Simulation summary

rev-vdW-DF2 run on CoH(PF3)3* fragmentation step giving CoH(PF3)2* + PF3* on a CoSi(100) slab with an Co/Si mixed termination finished: Co-P bond length in the transition state (breaking bond) = 3.23 Å, ν‡ (magnitude of the imaginary frequency, fixed slab) = 22 cm^-1, Bader charge on the adsorbate in the transition state (net) = -0.47 e, zero-point energy contribution to the forward activation barrier = 0.00 eV